Calculated properties

When a substitutional Ge impurity at the Zr site complexed with a substitutional Si impurity at the Zr site in monoclinic zirconium oxide (charge 0, atom: Ge with 5 O at 1.82 to 1.95 Å, part of the defect) is calculated with PBEsol ΔSCF on r2SCAN geometries (remark: such values missed their lab check), the core-level Ge 2p binding-energy shift (relative to Ge on Zr's site at charge 0) is 0.04 eV.

When the aqueous cleavage of the Zr-O bond of Zr(OH)3-OZr(OH)3 (a cluster model of ZrO2) by H2SO4 (3 further explicit waters, etchant at 1 mol/L, its parts already together, a path on which the metal first binds the new group) is calculated with ωB97M-V/C-PCM//B3LYP-D4 (remark: this method missed its lab check; includes the metal's uptake of water; the metal may hold too few waters; forms with a further bridge, which can be much lower, were left out), the Gibbs energy of the first transition state relative to the separated reactants (Zr-O forms, 25 °C) is -135.4 kJ/mol, the Gibbs energy of the second intermediate relative to the separated reactants (with the bond whole and a new group other than water on the metal, 25 °C) is -208.3 kJ/mol and the Gibbs energy of the third intermediate relative to the separated reactants (with the bond whole and a new group other than water on the metal, 25 °C) is -149.9 kJ/mol.

When Al(CH3)Cl adsorbed on Al/Cu-terminated θ-CuAl2(101) is calculated with r2SCAN+rVV10//rev-vdW-DF2 (remark: the same calculation in rev-vdW-DF2 missed its lab check), the formation energy (against Al(s), CH4(g), HCl(g) and H2(g)) is -1.45 eV.

We ran ωB97X-D3(BJ) on the gas-phase abstraction from the scandium complex Sc(N(CH3)2)3 by OH, yielding Sc(CH3NCH2)(N(CH3)2)2 and H2O and found that its reaction entropy at 298 K and 1 bar is 19.2 J/(mol K) and its zero-point contribution to the reaction enthalpy is -0.6 kJ/mol.

When a surface W atom (bonded to H and 10 W, and to Si of the adsorbate; 0.1 Å above the adsorbate-free surface's top heavy atom; one of 2 alike) beside the adsorbed product of the step SiH3(NiPr2) → SiH3* + NiPr2* on bare W(110) (coverage 0.88 per nm²) is calculated with r2SCAN on r2SCAN+rVV10 geometries (remark: the product may have lower forms), the Bader charge of W (ground state) is 0.13 e and the Bader charge of W (with the core hole, counting its charge) is -0.51 e.

We ran rev-vdW-DF2//r2SCAN+rVV10 on the reaction O-SiH(NMe2)2* + MeOH → O-SiH(NMe2)(OMe)* + HNMe2 (co-reactant's ligand exchange; following O-H* + SiH(NMe2)3 → O-SiH(NMe2)2* + HNMe2; the grafted Si is bonded to one O of the surface) on (101) surface of α-cristobalite SiO2 with 4.9 Q³ silanols per nm² (1.63 nm² surface cell) (remark: not checked against measurements) and found that its adsorption energy before reaction (negative if bound) is -0.74 eV, its reaction energy (from the separated reactants to the separated products) is -0.36 eV, its reaction energy (from the separated reactants to the separated products, at the best site found) is -0.57 eV, its reaction energy (from the separated reactants to the adsorbed products, before desorption) is -0.75 eV and its desorption energy of the gaseous product is 0.39 eV.

We ran HSE06 on r2SCAN geometries on a Ga atom (bonded to 4 O; 3.12 Å from the defect) at an O vacancy (charge +2; the missing O was bonded to 3 Ga; nearest metals Ga at 2.0 Å, Ga at 2.5 Å, Ga at 3.1 Å, Ga at 3.5 Å and Ga at 3.5 Å) in a-Ga-Zn-O (cation ratio Ga:Zn = 2:1) (remark: such values missed their lab check; a learned potential made the glass) and found that its quadrupole coupling C_Q of ⁷¹Ga is 24.5 MHz.

When the reaction SiH3CH3* → SiH2CH3* + H* on Si-terminated C54-TiSi2(111) precovered with 8.8 Si per nm² (1.36 nm² cell) is calculated with rev-vdW-DF2 (remark: this method missed its lab check on clean surfaces' barriers), the activation barrier from the adsorbed reactant is 0.90 eV, the reverse activation barrier from the separately adsorbed products is 1.50 eV and the energy of the transition state relative to the gas-phase reactant is 0.59 eV.

When a substrate-free layer, 0.85 nm thick, parallel to the (01-12) plane of Al3Pt2 (space group P-3m1) (12 atomic layers thick, [01-1-1] transport direction, T = 300 K) is calculated with PBEsol + non-self-consistent spin-orbit coupling on rescaled r2SCAN geometries (remark: not checked against measurements), the ballistic conductance per width (Fermi level shifted by -0.2 eV) is 3.54 G₀/nm, the ballistic conductance per width (Fermi level shifted by -0.1 eV) is 3.30 G₀/nm, the ballistic conductance per width (Fermi level shifted by +0.1 eV) is 2.73 G₀/nm and the ballistic conductance per width (Fermi level shifted by +0.2 eV) is 2.28 G₀/nm.

When Ag diffusion along the coincidence interface of Cu(111) with β-Si3N4(0001) (9:1 surface unit cells, twist angle 0°, in-plane strain in Si3N4 of -0.3% and -0.3%) is calculated with PBEsol (remark: the same calculation in r2SCAN missed its lab check; an idealized interface), the migration barrier of the pair of substitutional Ag and a vacancy on Cu sites (along [-101]) is 1.15 eV and the migration barrier of the pair of substitutional Ag and a vacancy on Cu sites (along [1-21]) is 1.15 eV.

When vacancy-assisted Ru migration in AlOs (space group Pm-3m) (occupying the Os lattice site, associated with a missing Os atom) is calculated with RPBE on r2SCAN geometries (remark: the same calculation in r2SCAN missed its lab check; an upper bound), the activation energy of diffusion at a fixed vacancy concentration is 2.69 eV.

We ran r²SCAN on an O atom (bonded to 3 Ga; 2.35 Å from the defect) at interstitial H (charge -1; as a hydroxyl; nearest metals Ga at 2.6 Å, Ga at 2.7 Å, Ga at 2.8 Å, Ga at 2.9 Å and Ga at 3.0 Å) in a-In-Ga-O (cation ratio In:Ga = 1:5) (remark: such values missed their lab check; a learned potential made the glass; metals trap two of the electrons, and in HSE06 such forms are almost never as stable as charge +1; includes a lasting rearrangement of the glass) and found that its quadrupole coupling C_Q of ¹⁷O is 3.86 MHz and its field-gradient asymmetry η is 0.36.

We ran BEEF-vdW on rescaled rev-vdW-DF2 geometries on a single Mg_Al defect 2.9 Å beneath the Al-terminated NiAl(100) surface (remark: the same calculation in rev-vdW-DF2 missed its lab check on pure metals; the clean slab may be magnetic) and found that its substitution energy (Mg taken from solid Mg, Al returned to solid Al) is 0.70 eV.

We ran HSE06 on r2SCAN geometries on an O atom (bonded to 3 Ga; 2.92 Å from the defect) at an O vacancy holding two H (charge +2; as one H on metal and a hydroxyl; the missing O was bonded to 2 In and 2 Ga; nearest metals Ga at 1.9 Å, Ga at 2.4 Å, In at 2.5 Å, In at 3.0 Å and In at 3.4 Å) in amorphous In-Ga-Zn oxide (In:Ga:Zn = 2:3:1) (remark: such values missed their lab check; a learned potential made the glass) and found that its quadrupole coupling C_Q of ¹⁷O is 6.62 MHz.

When free-standing 1T-HfS2 monolayer with Sb at the Hf site is calculated with dielectric-dependent range-separated hybrid r2SCAN, the highest stable charge is 1 e and the lowest stable charge is -1 e.

We ran PBEsol (partly with r2SCAN force constants) + T-matrix and Boltzmann transport on a substitutional W impurity at the Ge site in zincblende GeSi (space group F-43m) (ordered host, defect in charge state -2, excluding free-carrier scattering) (remark: the same calculation in r2SCAN missed its lab check on dopants that give free carriers; from a small supercell, whose images affect the defect strongly; the real, disordered material conducts heat much less well) and found that its threshold defect concentration (lowering the lattice thermal conductivity at 300 K by 10%) is 1.7e+18 cm⁻³ and its threshold defect concentration (lowering the lattice thermal conductivity at 300 K by 50%) is 3.7e+19 cm⁻³.

When wurtzite-phase Zn0.67Mg0.33O with an uncompensated oxygen vacancy concentration of 4.17% of O sites (fully relaxed, one Zn32Mg16O46 SQS, uniform switching through the layered hexagonal (P6_3/mmc) structure) is calculated with r2SCAN+rVV10 (remark: not checked against measurements), the switching barrier is 55.5 meV per formula unit, the energy of the reversed state relative to the start, with the dopants left in place is -0.2 meV per formula unit and the spontaneous polarization (half the charge switched along c) is 82.9 μC/cm².

We ran DD-r2SCAN on a substitutional Ca impurity at the Ga site complexed with a vacant O site in monoclinic gallia (O site: 3-fold Ga coordination, mean distance 1.91 Å, Ga site: 6-fold O coordination, mean distance 2.00 Å, net moment 1 μB (q = +2) and 0 μB (q = +1), metastable geometry for q = +2) (remark: the carrier changes its orbital on the way; the host also self-traps holes; from an extrapolated curve; such barriers missed their lab check, and real ones can be far lower) and found that its classical capture barrier from the configuration-coordinate curves (hole capture at charge +1) is 0.01 eV.

When thermal ALD of Ru on Ru(0001) from Ru(Me-amd)2(CO)2, then AlH3(N(CH3)3) (doses: 10 Pa for 2 s then 100 Pa for 10 s, with 5 s purges, Me-amd: N,N'-dimethylacetamidinate) is calculated with a mean-field microkinetic model on optB88-vdW//rev-vdW-DF2 (worse than guessing on published processes) (remark: this model missed its lab check; the precursor already loosens a ligand as it lands; the model has no sink for the precursor's carbon, so any that stays limits growth; the cycles deposit an excess of the co-reactant's metal, with solid AlN favoured; the co-reactant alone keeps depositing its own metal), the net Ru growth per cycle (100 °C) is 0.00 atoms/nm² and the net Ru growth per cycle (200 °C) is 0.00 atoms/nm².

When wurtzite Zn0.67Mg0.33O with 8.33% of the anions replaced by S (0 GPa, Zn32Mg16O44S4 quasirandom supercell, single configuration) is calculated with r2SCAN+rVV10, the volume per cation site is 24.45 Å³, the c/a ratio is 1.598 and the mean internal parameter u is 0.3821.

When a substitutional Be impurity at the Al site complexed with a substitutional Be impurity at the Al site in wurtzite aluminium nitride (space group P63mc) (charge -1, spin 1/2, about Cs symmetry, nucleus: Al with 4 N at 1.87 to 1.91 Å, 1.88 Å from the atom with the most spin, mean of 2 alike) is calculated with HSE06 (remark: the isotropic part lacks core polarization), the principal ²⁷Al hyperfine value (smallest in size) is -27.9 MHz, the principal ²⁷Al hyperfine value (middle in size) is -30.8 MHz and the principal ²⁷Al hyperfine value (largest in size) is -31.2 MHz.

When a substitutional Te impurity complexed with an interstitial F atom in diamond cubic elemental silicon (charge 0, spin 1/2, about C3v symmetry, nucleus: Si with 4 Si at 2.36 Å, 4.49 Å from the atom with the most spin, mean of 3 alike) is calculated with PBEsol on HSE06 geometries (remark: the cell is far too small for this state; sensitive to the k-mesh), the net spin on the atom (in its Voronoi cell) is 0.005 electrons.

When Ca-substituted m-phase Hf0.75Zr0.25O2 (P21/c) with a Ca cation fraction of 6.25% and a compensating O-vacancy fraction of 3.12% (0 GPa, Hf23Zr7Ca2O62 quasirandom supercell, single configuration) is calculated with r2SCAN+rVV10, the effective coordination number of O is 3.4 and the mean bond length of O is 2.130 Å.

When a Ga atom (bonded to 4 O; 3.83 Å from the defect) at an O vacancy holding one H (charge -1; as H on metal; the missing O was bonded to 4 In; nearest metals In at 2.0 Å, In at 2.1 Å, In at 2.3 Å, In at 2.4 Å and In at 3.8 Å) in amorphous In-Ga oxide (In:Ga = 1:1) is calculated with r²SCAN (remark: not checked against measurements; a learned potential made the glass; it may ionize in a larger cell; metals trap two of the electrons, and in HSE06 such forms are almost never as stable as charge +1; without the cell's charged background, about 0.2 eV higher per unit of positive charge; with the core hole its sign may differ), the initial-state Ga 1s binding-energy shift (relative to its element's mean in the defect-free film) is 0.01 eV and the initial-state Ga 1s binding-energy shift (relative to the same atom without the defect) is 0.11 eV.

We ran PBEsol ΔSCF on r2SCAN+rVV10 geometries on a C atom (bonded to H and 2 C) of intact adsorbed acetylacetone (enol) on fluorine-passivated anatase TiO2(101), 5.2 terminal + 5.2 bridging F per nm² (surface coverage 0.86 nm⁻²) (remark: not checked against measurements; a bond of the surface opens) and found that its core-level C 1s binding-energy shift (relative to C bonded to H and 2 C in gaseous Hacac) is 1.05 eV.

When an In vacancy near the Al2O3/InP(001) interface with In termination (1.2 Å deep in InP, measured from interface 1 (upper cation-terminated (001) face of InP against Al2O3), 2 O + 2 P neighbours) is calculated with HSE06 (remark: one site in one model; the defect moves or rebonds away from this site; includes a wider rearrangement of the stack; not converged with the cell's size; a charge may be bound only by the small cell; this method missed its lab check; includes rebonding), the mass-weighted displacement ΔQ between the charge states (+3/+1) is 26.7 amu^½ Å.

We ran TASK on an As vacancy in the interfacial region of pseudomorphic In0.5Al0.5As on In0.5Ga0.5As(001) (0.7 Å into the In0.5Ga0.5As from interface 1, at a site bonded to 1 Al + 1 Ga + 2 In) (remark: one site in one model; the defect moves or rebonds away from this site; not converged with the cell's size; the same calculation in HSE06 missed its lab check) and found that its effective correlation energy U (charge -2) is -0.10 eV.

We ran DD-RSH-CAM on a substitutional H impurity at the O site in MgO2Zn (space group Pmc21) (chemically ordered alloy, host site 2a with 2 Mg/2 Zn coordination, d_avg = 1.98 Å) and found that its distance from the H atom to its nearest neighbour, Zn (charge +1) is 2.03 Å and its displacement of the H atom from the lattice site (charge +1) is 0.12 Å.

We ran r2SCAN+rVV10 with HSE06 band edges + a hydrogenic model with r2SCAN's band mass on a substitutional Sb impurity at the Pb site in rocksalt lead monoselenide (remark: spin-orbit coupling matters here, and is left out; this method missed its lab check) and found that its transition level above valence band (+1/0) is 0.72 eV and its transition level below conduction band (+1/0) is 0.00 eV.

When gaseous RuHF2 (name: difluorohydridoruthenium) is calculated with G0W0@ωB97X-D3(BJ)//ωB97X-D3(BJ) (remark: not checked against measurements), the binding energy of occupied level 1 (counted from the highest, with levels of like energy grouped) is 10.6 eV, the binding energy of occupied level 2 (counted from the highest, with levels of like energy grouped) is 11.2 eV, the binding energy of occupied level 3 (counted from the highest, with levels of like energy grouped) is 11.4 eV, the binding energy of occupied level 4 (counted from the highest, with levels of like energy grouped) is 12.1 eV, the binding energy of occupied level 5 (counted from the highest, with levels of like energy grouped) is 13.3 eV and the binding energy of occupied level 6 (counted from the highest, with levels of like energy grouped) is 14.0 eV.

When the reaction Ga(C2H5)3(g) → Ga(C2H5)2* + C2H5* (dissociative adsorption; Ga(C2H5)2 goes to the N atom and C2H5 to the In atom) at two bonded surface atoms (bare In and bare N) on clean InN (11-20) (surface cell area 1.40 nm²) is calculated with r2SCAN+rVV10, the length of the new Ga-N bond in the product is 1.88 Å and the length of the new C-In bond in the product is 2.18 Å.

When cobalt metal (space group P63/mmc) (shear plane (11-22), shear direction [11-2-3], remaining stresses zero) is calculated with PBEsol, the distance between the Co-Co neighbours that the load stretches most (at 11.2% shear strain) is 2.638 Å, the distance between the Co-Co neighbours that the load stretches most (at 12.2% shear strain) is 2.661 Å and the distance between the Co-Co neighbours that the load stretches most (at 14% shear strain) is 2.702 Å.